HfNbMoS6 (R3) by r2SCAN+rVV10 (remark: not the ground state) → density of states within about 0.2 eV of the Fermi level 0.246 states/eV per atom, spin polarisation near the Fermi level 23.40 %, largest spin moment on one atom 1.737 μB
GaIn3P2Sb2 (Amm2, orthorhombic) by DFT-r2SCAN → volume 28.7 Å³ per atom
Ga6ZrMg (C2/m, monoclinic), C2/m atomic arrangement by PET-OMAD-S (machine-learned potential) → transverse speed of sound in a polycrystal 2.064 km/s, elastic Debye temperature 269.0 K
B19 PdTi (Pmma, orthorhombic), ε_[001] = -1%, uniaxial by DFT-PBEsol → density of states within about 0.2 eV of the Fermi level 1.206 states/eV per atom, mean Fermi velocity 2.952 10⁵ m/s, energy relative to the unstrained cell 0.988 meV/atom, uniaxial stress, positive in tension -1.842 GPa